First-principles data

compound	system	functional	remark	result
a-InZnO (In:Zn = 1:2)	In atom (bonded to 5 O; to 6 O without the defect; 2.50 Å from the defect) at an O vacancy (charge 0; the missing O was bonded to 2 In and 2 Zn; nearest metals In at 1.5 Å, Zn at 1.9 Å, Zn at 2.4 Å, In at 2.5 Å and Zn at 2.9 Å)	HSE06 on r2SCAN geometries	such values missed their lab check, which had only other elements; a learned potential made the glass; includes a lasting rearrangement of the glass	C_Q(¹¹⁵In) 249 MHz
amorphous multicomponent oxide with In, Ga and Zn cations in a mole ratio of 4:1:1	In atom (bonded to 6 O; 3.75 Å from the defect) at an O vacancy (charge +2; the missing O was bonded to 2 In and 1 Ga; nearest metals Ga at 2.2 Å, In at 2.3 Å, In at 2.4 Å, Zn at 3.0 Å and In at 3.0 Å)	DFT (r2SCAN)	such values missed their lab check, which had only other elements; a learned potential made the glass; includes a lasting rearrangement of the glass; the sign means little, as η is near 1	C_Q(¹¹⁵In) 184 MHz; electric-field-gradient (EFG) asymmetry η 0.95